[r²SCAN+rVV10] hydroxylated monoclinic HfO2(001) surface (7.6 bridging OH/nm²), Cl atom (bonded to Hf of the surface; accepting an H bond from O) of reacted AlCl3 (split into AlCl2 (on Hf and O) and Cl (on Hf)), adsorbed at a surface density of 0.95 × 10¹⁴ per cm² (remark: other products may be lower): bond length Cl-Hf (to the surface) = 2.53 Å, hydrogen-bond length from H to its acceptor (accepted from O) = 2.33 Å, height above the adsorbate-free surface's top heavy atom = 1.2 Å
[TASK on r²SCAN+rVV10 geometries] a shorted capacitor of polar (Pca21) Hf0.5Zr0.5O2 (111) between Ir(111) electrodes, 6 cation planes thick, ordered alloy, fcc Ir strained to fit the film, abrupt single-domain model, polarization counted from cubic fluorite, with 1/2 O added and 1/2 H added for each outermost cation at its top interface (remark: not checked against measurements): difference between the polarities in the two interfaces' mean electron barrier (polarized up minus down) = 0.14 eV
[RPBE] migration of phosphorus in the plane of the coincidence interface between Ir(111) and the N-terminated (111) face of TiN, commensurate 16:13 interface supercell, rotated 13.9°, TiN strained 0.8%/0.8% (remark: the same calculation in r2SCAN missed its lab check; an idealized interface): migration barrier of the pair of substitutional P and a vacancy on Ir sites (along [-101]) = 2.20 eV, migration barrier of the pair of substitutional P and a vacancy on Ir sites (along [1-21]) = 2.20 eV, migration barrier of the P interstitial or interstitialcy (along [-101]) = 1.37 eV, migration barrier of the P interstitial or interstitialcy (along [1-21]) = 1.37 eV
[transition-state theory on r²SCAN+rVV10] single Zn adatom on uncoated TaC(100) (remark: this method missed its lab check on barriers; only a scale, as the barrier is under 3 kT): rate per path of hopping in the easiest direction (25 °C) = 5.2e+11 s⁻¹, rate per path of hopping in the easiest direction (100 °C) = 6e+11 s⁻¹, rate per path of hopping in the easiest direction (250 °C) = 7e+11 s⁻¹, rate per path of hopping in the easiest direction (400 °C) = 7.6e+11 s⁻¹
[PW6B95-D3(BJ)//ωB97X-D3(BJ)] complex of Nb(C2H5)(CH3O)4 with Zn(C2H5)(CH3O) formed when Nb(CH3O)5 and Zn(C2H5)2 exchange ligands in the gas phase, singlet state (remark: not checked against measurements): enthalpy at 298 K relative to the separated reactants = -70.2 kJ/mol
[r²SCAN+rVV10] a single Rh adatom at a B step (with a triangular microfacet) of Au(111) (remark: this method missed its lab check on barriers; the adatom is metastable, as it's lower once it enters or rearranges the surface; functionals disagree on its spin): hopping barrier on the upper terrace = 0.114 eV, hopping barrier along the step's foot = 0.490 eV, barrier for descending the step by a hop, from its upper edge = 0.548 eV, Ehrlich-Schwoebel barrier by a hop (descent saddle less terrace saddle) = 0.375 eV, barrier for descending the step by exchange, from its upper edge = 0.061 eV, Ehrlich-Schwoebel barrier by exchange (descent saddle less terrace saddle) = -0.113 eV
[RPBE] ideal fcc Cu crystal, (553) planes pulled apart along their normal at 0 K, in-plane lattice constrained, no shear, smallest repeat cell with slip ruled out, positive for tension: normal stress (at 30% strain) = 17.2 GPa, normal stress (at 33% strain) = 16.2 GPa
[ωB97M-V/C-PCM//B3LYP-D4] Si-O scission by HF(aq) in Si(OH)3-OSn(OH)3 (Sn silicate cluster), 3 extra explicit H2O, [etchant] = 1 M, associative pathway (remark: this method missed its lab check; the change with temperature is unreliable; the metal has fewer neighbors than in many solids, so may react far more easily than its film; the metal may hold too few waters; forms with a further bridge, which can be much lower, were left out): log10 of the Eyring rate per bond in s⁻¹ (80 °C, 1 mol/L of etchant) = 6.9
[r2SCAN] H interstitial near the amorphous La2O3/amorphous HfO2 interface, 5.2 Å from interface 1 in a-HfO2, bonded to 1 O for q = +1 and to 3 Hf for q = -1 (remark: one site in one model; a metastable level in HSE06; the H stays a proton, with its electrons on the stack's own atoms; the same calculation in HSE06 missed its lab check): transition level above valence band of amorphous La2O3 (0/-1) = 0.58 eV
[HSE06] 3C-silicon carbide (space group No. 216), pair made of silicon-site aluminum and silicon-site boron (Al_Si–B_Si), 3C polytype, charge -1, spin 1/2, about Cs symmetry, nucleus: Al with 4 C at 1.96 to 2.12 Å, part of the defect, 2.12 Å from the atom with the most spin (remark: the isotropic part lacks core polarization): isotropic ²⁷Al hyperfine coupling a = -17.1 MHz, axial ²⁷Al hyperfine coupling b (A∥ = a + 2b) = 15.1 MHz
[HSE06] rutile germanium dioxide (space group No. 136), germanium-site gold (Au_Ge), charge 0, spin 1/2, about C2h symmetry, nucleus: O with 2 Ge at 1.86 Å and 1 Au at 1.98 Å, 1.98 Å from the atom with the most spin, mean of 2 alike: principal ¹⁷O hyperfine value (smallest in size) = -33.5 MHz, principal ¹⁷O hyperfine value (middle in size) = -34.0 MHz, principal ¹⁷O hyperfine value (largest in size) = -56.9 MHz, core-polarization part of the isotropic ¹⁷O hyperfine coupling = 5.52 MHz
[HSE06 on r²SCAN geometries] amorphous InGaZnO4 (cooled at 3 K/ps), Zn atom (bonded to 4 O; 3.84 Å from the defect) at an O vacancy with one H 2.2 Å away (charge -1; as H on metal; the missing O was bonded to 2 Ga and 1 Zn; the metals nearest to the vacant site are Ga at 1.6 Å, Ga at 1.6 Å, Zn at 2.1 Å, Ga at 3.2 Å and Zn at 3.4 Å) (remark: such values missed their lab check; a learned potential made the glass; metals trap two of the electrons, and in HSE06 such forms are almost never as stable as charge +1): quadrupole coupling C_Q of ⁶⁷Zn = -23.2 MHz
[r²SCAN+rVV10] bare CoSi2(111), ending in a Si-Co-Si trilayer, surface Si atom (bonded to 3 Co and 3 Si, and to Cl of the adsorbate; level with the adsorbate-free surface's top heavy atom; one of 3 alike) beside reacted WCl6 (split into Cl5W (on Co and Si) and Cl (on Si)), coverage 0.91 per nm² (remark: other products may be lower): shortest bond length Si-Co = 2.23 Å, longest bond length Si-Co = 2.30 Å, shortest bond length Si-Si = 2.54 Å, longest bond length Si-Si = 2.61 Å, bond length Si-Cl (to the adsorbate) = 2.16 Å
[r²SCAN+rVV10//rev-vdW-DF2] an adlayer of BH on Ir(100), 1.19 nm² cell (remark: at best metastable in rev-vdW-DF2): mean formation energy per adsorbate (23.5 per nm², against BH3(g) and H2(g)) = -1.69 eV
[transition-state theory on rev-vdW-DF2//r²SCAN+rVV10] hydrogen-passivated (2×1) reconstruction of the germanium (001) surface, outside the reaction site, reaction GeCl3* + H* → GeCl2* + HCl(g) (elimination from an adsorbed fragment; the group's Cl leaves with the other site's H) at neighbouring atoms of two dimers in one row (Ge-GeCl3 and Ge-H), 2.56 nm² supercell (remark: not checked against measurements; its electronic state is in doubt; the products lie above the transition state): log10 of the rate constant of crossing the barrier in s⁻¹ (300 °C) = -0.1, log10 of the rate constant of crossing the barrier in s⁻¹ (400 °C) = 2.0, log10 of the rate constant of crossing the barrier in s⁻¹ (500 °C) = 3.6
[rev-vdW-DF2 on r²SCAN+rVV10 geometries] glassy La2Si2O7, reaction Si-O + NH3 → Si-NH2 + H-O of one molecule with one Si-O bond, single typical site, bond length 1.61 Å, target Si coordination: 4 O, leaving O coordination: 1 Si and 2 La, angles to the bond at O: 95°, 139° (remark: barely checked against measurements; a learned potential made the glass; other bonds change too; probably about 0.2 eV too low, to judge by coupled cluster on molecules; the search is unsure in glasses with a metal; the attacked bond doesn't fully break): transition-state energy (relative to the free gas and the empty glass) = 2.29 eV
[HSE06 on r²SCAN geometries] amorphous Ga-Zn-O with Ga:Zn = 5:1, Ga atom (bonded to 5 O; 3.24 Å from the defect) at an O vacancy with one H 3.9 Å away (charge +1; as H on metal; the missing O was bonded to 3 Ga; the metals nearest to the vacant site are Ga at 1.8 Å, Ga at 2.1 Å, Ga at 2.4 Å, Ga at 2.9 Å and Ga at 3.2 Å) (remark: such values missed their lab check; a learned potential made the glass): quadrupole coupling C_Q of ⁷¹Ga = -14.9 MHz
[r2SCAN] tetragonal titanium dioxide (TiO2) (space group No. 141), anatase structure, uniaxial tension along [110], all other stress components relaxed (remark: past the first instability in r2SCAN): true tensile stress (at 7.5% tensile strain) = 13.8 GPa, true tensile stress (at 10% tensile strain) = 18.3 GPa, true tensile stress (at 12.5% tensile strain) = 22.7 GPa, true tensile stress (at 15% tensile strain) = 26.7 GPa, true tensile stress (at 17.5% tensile strain) = 30.5 GPa, true tensile stress (at 20% tensile strain) = 33.9 GPa
[DD-PBE0 on HSE06 geometries] ordered Hf0.5Zr0.5O2 (space group No. 7), pair made of oxygen-site nitrogen and oxygen-site nitrogen (N_O–N_O), polar orthorhombic phase, Hf and Zr in alternate (001) planes, charge +1, spin 1/2, on the O site with 1 Hf and 2 Zr at a mean 2.11 Å and the O site with 1 Hf and 2 Zr at a mean 2.11 Å, about C1 symmetry, nucleus: N with 1 N at 1.36 Å, 2 Zr at 2.19 to 2.20 Å and 2 Hf at 2.34 to 2.90 Å, part of the defect, 1.36 Å from the atom with the most spin: isotropic ¹⁴N hyperfine coupling a = 4.25 MHz, axial ¹⁴N hyperfine coupling b (A∥ = a + 2b) = 15.0 MHz, quadrupole coupling eQVzz/h of ¹⁴N = -3.38 MHz, net spin on the atom (in its Voronoi cell) = 0.293 electrons
[PBE0-D3(BJ)//ωB97X-D3(BJ)] encounter complex for gas-phase conversion of Ir(CH2CHCH2)(CO)3 and Zn(C2H5)2 into Ir(C2H5)(CO)3 and Zn(CH2CHCH2)(C2H5) by ligand exchange, singlet state (remark: not checked against measurements): enthalpy at 298 K relative to the separated reactants = -13.8 kJ/mol
[r2SCAN] cubic tungsten mononitride (WN) (space group No. 221), potassium hopping between interstitial positions: Bader charge of K (at the transition state) = 0.54 e, magnetic moment of K (at the transition state) = 0 μB, relaxation volume (at the transition state) = 20.9 Å³, shortest K-N distance (at the transition state) = 2.28 Å, shortest K-W distance (at the transition state) = 2.84 Å
[r²SCAN on HSE06 geometries] theta-alumina, pair made of oxygen-site nitrogen and hydrogen in an interstitial position (N_O–H_i), charge +1, spin 1/2, on the O site with 3 Al at a mean 1.79 Å, about C1 symmetry, nucleus: N with 3 Al at 1.82 to 1.91 Å, part of the defect and with the most spin (remark: this charge is never the stable one; in a test radical the isotropic part was over 25% off the all-electron value): isotropic ¹⁴N hyperfine coupling a = 48.8 MHz, axial ¹⁴N hyperfine coupling b (A∥ = a + 2b) = 39.8 MHz
[r²SCAN+rVV10 with HSE06 band edges] cubic aluminum antimonide, aluminum-site gadolinium (Gd_Al) (remark: spin-orbit coupling matters here, and is left out; a charge may not be stable; 4f levels left out): transition level above valence band (0/-1) = 1.74 eV, transition level below conduction band (0/-1) = 0.01 eV
[rev-vdW-DF2] CH3I* → CH3* + I* step on a θ-CuAl2(101) slab with mixed Al/Cu termination: C-I distance in the transition state (breaking bond) = 2.71 Å, magnitude of the transition state's imaginary frequency (rigid slab) = 320 cm-1, net Bader charge on the adsorbate in the transition state = -0.39 e, zero-point correction to the forward barrier = -0.06 eV
[RPBE] Mg at the coincidence interface of Rh(111) with Ta-terminated WC-type TaN(0001), one solute atom per 1.00 nm², matched at 16:13 surface cells, rotated by 13.9°, TaN strained by 1.5% and 1.5% (remark: the same calculation in r2SCAN missed its lab check; an idealized interface, with no sites tried inside the TaN; the conductor would break within itself first): Rice-Wang change in the work of separation per solute atom (negative if embrittling) (solute on the Rh fracture surface) = -0.49 eV
[r2SCAN] amorphous In-Ga-O with In:Ga = 3:1, In atom (bonded to 4 O and 1 H; to 5 O without the defect; 1.93 Å from the defect) at an O vacancy with one H 3.7 Å away (charge -1; as H on metal; the missing O was bonded to 2 In and 1 Ga; the metals nearest to the vacant site are In at 2.0 Å, In at 2.0 Å, In at 3.4 Å, In at 3.4 Å and In at 3.5 Å) (remark: not checked against measurements; a learned potential made the glass; metals trap two of the electrons, and in HSE06 such forms are almost never as stable as charge +1; without the cell's charged background, about 0.2 eV higher per unit of positive charge; with the core hole its sign may differ): initial-state In 1s binding-energy shift (relative to its element's mean in the defect-free film) = -0.13 eV, initial-state In 1s binding-energy shift (relative to the same atom without the defect) = -0.26 eV
[HSE06] Si dangling-bond site (backing atoms Si, Si, O) with incorporated hydrogen in the vicinity of the interface of HfSiO4 with (001)-oriented Si, at a depth of 0.6 Å in Si, measured from interface 2 between its lower (001) face and HfSiO4 (remark: one site in one model; a lower structure may be missing; this method missed its lab check): binding energy (positive if bound) relative to a free H atom (charge 0 before and after) = 3.49 eV, binding energy (positive if bound) relative to a free H atom (Fermi level at the VBM of Si) = 3.12 eV, binding energy (positive if bound) relative to a free H atom (Fermi level at mid-gap of Si) = 3.49 eV, binding energy (positive if bound) relative to a free H atom (Fermi level at the CBM of Si) = 3.49 eV
[PBEsol with a finer k-mesh on r²SCAN+rVV10 geometries] a shorted capacitor of wurtzite Al0.67Sc0.33N (0001) on W(110) and under Al(111), 8 cation planes thick, ordered alloy with zigzag chains of the rarer cation, bcc W and fcc Al strained to fit the film, abrupt single-domain model, polarized toward the top interface (remark: the same calculation in HSE06 missed its lab check): electron barrier (interface that the polarization points away from) = 0.68 eV, electron barrier (interface that the polarization points toward) = 0.85 eV, hole barrier (interface that the polarization points away from) = 2.12 eV, hole barrier (interface that the polarization points toward) = 1.96 eV
[r²SCAN-D4/SMD//B3LYP-D4] oxidative attack of aqueous HO2⁻ on the Si–Ge bond of the Si(GeH3)(OH)2–GeH3 cluster model of SiGe, microsolvated by 6 additional H2O, c(etchant) = 1 mol/L, oxidation in multiple steps (remark: this method missed its lab check; the change with temperature is unreliable; ωB97M-V's barriers for Ge and SiGe are far above those from measured etch rates): log10 of the Eyring rate per bond in s⁻¹ (80 °C, 1 mol/L of etchant) = 6.7
[harmonic transition-state theory on r²SCAN+rVV10//rev-vdW-DF2] the reaction H2O* → OH* + H* on Ru(0001) precovered with 1.9 (MeCp) per nm², 1.59 nm² cell (remark: the same calculation in rev-vdW-DF2 missed its lab check on clean surfaces' barriers): log10 of the forward rate constant in s⁻¹ (200 °C) = 7.2, log10 of the forward rate constant in s⁻¹ (300 °C) = 8.1, log10 of the forward rate constant in s⁻¹ (400 °C) = 8.8, log10 of the backward rate constant in s⁻¹ (300 °C, per site at unit coverages) = 1.3
[HISS] O vacancy holding one H in amorphous In-Sn oxide (In:Sn = 9:1), site average (remark: a learned potential made the glass; not checked against measurements; some of its traps are shallow in r2SCAN, and may ionise in a larger cell; leaves out sites that trap nothing; at some sites another trap is over 1 eV lower): transition level below conduction band (+1/-1) = -1.29 eV, transition level below conduction band (+1/-1, after any downhill hop at each charge) = -1.30 eV
[r²SCAN+rVV10//rev-vdW-DF2] the reaction SiH3CH3* → CH3* + SiH3* on Si-terminated tetragonal MoSi2(112) precovered with 1.8 C6H6 per nm², 1.65 nm² cell (remark: the same calculation in rev-vdW-DF2 missed its lab check on clean surfaces' barriers; the clean surface was searched harder than the layer; the clean surface's cell may differ in width): energy of the transition state less that on the clean surface, both relative to the gas = 0.32 eV